We ran r²SCAN on LiCuFe2S4 (Pc) and found that its magnetic moment is 0.00 μ_B/atom.